DFT results

crystal & case & method & remark & core-level Zn 2p binding-energy shift (relative to its element's mean in the defect-free film) [eV] \\
\hline
amorphous In-Ga-Zn oxide (In:Ga:Zn = 2:1:2) & Zn atom (with a share of the trapped electrons; neighbours O at 1.94, 2.04 and 2.06 Å; nearest metal Zn at 2.44 Å; 4.71 Å from the defect) at interstitial H (charge -1; as a hydroxyl; nearest metals Zn at 2.6 Å, In at 2.6 Å, In at 2.9 Å, In at 2.9 Å and In at 3.0 Å) & HSE06 ΔSCF on r2SCAN geometries & not checked against measurements; a learned potential made the glass; it may ionize in a larger cell; metals trap two of the electrons, and in HSE06 such forms are almost never as stable as charge +1; without the cell's charged background, about 0.2 eV higher per unit of positive charge & -0.73 \\